Pd2NiGe4 (No. 166) by DFT (r2SCAN) → volume 16 Å³/atom
NiPt3Si8 (Pm-3m) by AM05 → volume 15 Å³/atom